Calculations on initially bare monoclinic HfO2(-111), after replacing 3.1 O per nm² by 2 Br each (1.31 nm² cell) with r2SCAN+rVV10 (remark: from a provisional projection) yield a bond-averaged Br-Hf ICOHP for added Br atoms with Hf coordination number 2 of -2.92 eV and a mean bromine–hafnium bond order (ICOBI) for added bromine bound to 2 Hf of 0.50.